{"formula": "Si(111), with one OH on each top Si atom", "case": "band of the Si-O stretch of OH bonded to Si (4 modes per cell) at the reacting site after the step O-H* + MoO2Cl2 → O-MoO2Cl* + HCl, 1.2 nm² cell", "xc": "r2SCAN+rVV10", "remark": "not checked against measurements; an idealized termination; the product may have lower forms", "integrated IR absorption intensity per cell, polarised along the surface normal [km/mol]": 56}
{"formula": "Mg-substituted m-phase Hf₀.₅Zr₀.₅O₂ (P21/c) with a Mg cation fraction of 6.25% and a compensating O-vacancy fraction of 3.12%", "case": "in-plane lattice fixed to the polar phase's (001) plane at 0% biaxial strain, most stable orientation of this phase, one Hf₁₅Zr₁₅Mg₂O₆₂ special quasirandom structure", "xc": "PBEsol", "remark": "not checked against measurements", "ΔE vs. polar Pca21 film [meV per formula unit]": -47.9}